Simulation summary

[r²SCAN+rVV10] Au5Ge2As3 in Pnma: density = 11.10 g/cm³, energy above competing phases = 190 meV/atom, cohesive energy = 3.52 eV/atom, states at Fermi level = 0.24 per eV per atom
[r2SCAN] F20In3N2O2Sc3 in P1, no. 1: bulk modulus = 18 GPa
[r²SCAN+rVV10] GeTe3W in P4/nmm, no. 129: volume = 26.2 Å³/atom
[r2SCAN] Be4Co2Pd3 in I4/mmm, no. 139: shear modulus = 91 GPa, Young's modulus = 234 GPa
[r2SCAN] C2Er2Lu in P2_1/m, no. 11 (remark: 4f moments left out; the magnetic order is undecided): largest atomic moment = 0.07 μB, magnetisation = 0.12 T, size of the spin polarisation at Fermi level = 44 %
[r2SCAN] InSn2Te in P-3m1, no. 164: bulk modulus = 23 GPa
[r²SCAN+rVV10] Ba2Hg6ScCr3Os4O24 in R-3: volume = 11.8 Å³/atom
[r²SCAN+rVV10] AsFeNbNi in P2_1, no. 4: largest atomic moment = 2.51 μB, magnetisation = 0.00 T, size of the spin polarisation at Fermi level = 0.00 %, lead of parallel spins over the best other order = -75 meV per magnetic atom
[r2SCAN] LiZnP (lithium zinc phosphide) in P6_3/mmc, no. 194, (0001) face (remark: perhaps lowered by a distortion): surface energy = 0.81 J/m2
[HSE06] Mn2N2Ra in Pnma, no. 62: calculated least direct gap = 1.63 eV
[PBEsol+DMFT at 600 K with a fixed double counting, paramagnetic] As8CuK4V7 in C2, no. 5, double counting: fixed, bands: pbesol, kelvin: 600: paramagnet's gap by DMFT = 0.0 eV, mass enhancement by DMFT = 2.24, electronic heat capacity coefficient γ by DMFT, per formula unit = 125.6 mJ/(mol K²), paramagnet's largest lasting local moment along one axis by DMFT = 1.18 μB, largest instantaneous local moment along one axis by DMFT = 2.18 μB
[r2SCAN] BeCo2Ge (11-21) surface in P-6m2, no. 187: work function = 4.72 eV
[r²SCANh] layered LiMoO2 in R-3m: volume = 8.8 Å³/atom
[r2SCAN] Co4Pt in I4/m, no. 87: density = 12.05 g/cm³, energy above competing phases = 58 meV/atom, cohesive energy = 4.95 eV/atom, states at Fermi level = 0.92 per eV per atom
[r2SCAN] Cl3GaMg in R3c, no. 161: calculated least direct gap = 4.46 eV
[r²SCAN+rVV10] GeS6W2 in P-1, no. 2: formation energy = -0.71 eV/atom
[r2SCAN] MnFeAs in P-62m: magnetic moment = 0.00 μB/atom
[r2SCAN] NZr3 (2-1-12) surface in P-31m, no. 162: work function = 3.07 eV
[r²SCAN+rVV10] O4SnTa in Pnna, no. 52: density = 7.96 g/cm³, energy above competing phases = 24 meV/atom, cohesive energy = 6.43 eV/atom
[r²SCAN+rVV10] Na2TeI6 in Fddd: density = 4.41 g/cm³, energy above competing phases = 10 meV/atom, cohesive energy = 2.22 eV/atom
[r²SCAN+rVV10] C2LaSc in C2/m, no. 12: density = 5.00 g/cm³, energy above competing phases = 152 meV/atom, cohesive energy = 6.28 eV/atom, states at Fermi level = 0.20 per eV per atom
[r2SCAN] Ni2Pt3 in P-3m1, no. 164: shear modulus = 84 GPa, Young's modulus = 225 GPa
[r2SCAN] Mn3CuPo4 in I-42m, (112) surface, no spin: surface energy = 0.28 J/m2
[r²SCAN+U+rVV10] MnGeO3(TeO3) in P3: formation energy = -1.57 eV/atom